Crystal & Symmetry & Method & Electronic permittivity by r2SCAN \\
\hline
Li3AuC4 & R-3m, no. 166 & DFT-r2SCAN & 4.40 \\